DFT results

Task: estimate the r2SCAN+rVV10 result for H impurity replacing O at the 180° DW on (010) in the polar o-phase (Pca2_1) of Hf₀.₅Zr₀.₅O₂ (with the tetragonal pattern reversed and the polar layers in register, which is locally Pbca, cations ordered in planes that alternate along c, charge +1, defect at (0.25, 0.75, 0.25) of the non-polar parent's cell, 3-fold O site, one defect per 53 Å² of wall) (remark: not checked against measurements; uncorrected for its images' field, which can attract the wall).
Answer: defect–wall interaction energy, with attraction counted as positive 0.003 eV and energy difference between the two domains (absolute value) 0.000 eV

Task: estimate the HSE06 on r2SCAN+rVV10 geometries result for a proton bound to O at the 180° domain wall on (11-20) in R3c LiTaO3 (Y-type wall, q = +1, defect at (0.625, 0.875, 0.25) in the rhombohedral cell of the paraelectric parent, 81 Å² of wall per defect) (remark: not checked against measurements; the defect changes its form as the wall passes; uncorrected for its images' field, which can attract the wall).
Answer: defect–wall interaction energy, with attraction counted as positive 0.107 eV and energy difference between the two domains (absolute value) 0.017 eV